DFT results

Compound	Functional	Remark	Result	expt.
hexagonal WC(10$\bar{1}$1) on a rhombohedral BiFeO$_{3}$(11$\bar{2}$0) substrate	r2SCAN+rVV10 with HSE06 band edges	this method failed a lab check: a barrier's change between two metals on one substrate	Φ$_{Bn}$ 1.36 eV; Φ$_{Bp}$ 2.02 eV	-
Fd-3m Fe3O4(100) on P4mm BaTiO3(100)	r2SCAN+rVV10 with HSE06 band edges	this method failed a lab check: a barrier's change between two metals on one substrate	Φ$_{Bn}$ 0.15 eV; Φ$_{Bp}$ 3.13 eV	-
Ti2AlC on AlAs(001)	r2SCAN with HSE06 band edges	this method failed a lab check: a barrier's change between two contacts on one III–V crystal; this method failed a lab check: a barrier's change between two nitrides or other such compounds on Si or Ge	Φ$_{Bn}$ 0.75 eV; Φ$_{Bp}$ 1.24 eV	-
Er3Si5 on Si(001), with segregated W	r2SCAN with HSE06 band edges	this method failed its lab check; 4f levels left out	Φ$_{Bn}$ 0.32 eV; Φ$_{Bp}$ 0.80 eV	-
Ba/InP(110)	r2SCAN with HSE06 band edges	this method failed a lab check: a barrier's change between two contacts on one III–V crystal; this method failed a lab check: a barrier's change between two nitrides or other such compounds on Si or Ge	Φ$_{Bn}$ 0.12 eV; Φ$_{Bp}$ 1.21 eV	-
a-Hf$_{0.6}$Ta$_{0.4}$O$_{2.2}$/InP interface	r2SCAN with hybrid band edges	a learned potential made the glass; this method failed its lab check	conduction band lineup (insulator measured from the semiconductor) 2.285 eV; valence band lineup (semiconductor measured from the insulator) 2.296 eV	-
TaRu/Si(110)	r2SCAN with HSE06 band edges	this method failed its lab check	Φ$_{Bn}$ 0.53 eV; Φ$_{Bp}$ 0.59 eV	-
Ru(0001) coating on BaF$_{2}$(111)	r2SCAN+rVV10 with HSE06 band edges	-	Φ$_{Bn}$ 3.73 eV	-
amorphous HfO2 on Si	r2SCAN with hybrid band edges	a learned potential made the glass; this method failed its lab check	conduction band lineup (insulator measured from the semiconductor) 1.608 eV; valence band lineup (semiconductor measured from the insulator) 3.508 eV	the interface of Si with HfO2: conduction band offset 2 eV (HfO2's edge is the higher, film, internal photoemission), valence band offset 2.5 eV (in size, film, internal photoemission)
cubic AuZn(111) on a hexagonal MoSe$_{2}$(0001) substrate	r2SCAN+rVV10 with HSE06 band edges	this method failed a lab check: a barrier's change between two metals on one substrate	Φ$_{Bn}$ 0.51 eV; Φ$_{Bp}$ 0.89 eV	-
PdSn3 on O-terminated diamond(111)	r2SCAN with HSE06 band edges	this method failed its lab check	Φ$_{Bn}$ 4.18 eV; Φ$_{Bp}$ 1.12 eV	-
CsCl-type NdHg(100) on a cubic ZnGa$_{2}$O$_{4}$(100) substrate	r2SCAN+rVV10 with HSE06 band edges	this method failed a lab check: a barrier's change between two metals on one substrate; 4f levels left out	Φ$_{Bn}$ 0.23 eV; Φ$_{Bp}$ 4.18 eV	-
ErBi on InGaAs2(001)	r2SCAN with HSE06 band edges	this method failed its lab check; 4f levels left out	Φ$_{Bn}$ -0.55 eV; Φ$_{Bp}$ 1.07 eV	-
Pm-3m SrHg(100) on P21/c HfO2(111)	r2SCAN+rVV10 with HSE06 band edges	this method failed a lab check: a barrier's change between two metals on one substrate	Φ$_{Bn}$ 0.76 eV; Φ$_{Bp}$ 4.90 eV	-
VPt/F-terminated diamond(001)	r2SCAN with HSE06 band edges	this method failed its lab check	Φ$_{Bn}$ 1.71 eV; Φ$_{Bp}$ 3.59 eV	-
Nb(110) on CaO(110) (rock salt structure)	r2SCAN+rVV10 with HSE06 band edges	-	Φ$_{Bn}$ 1.28 eV	-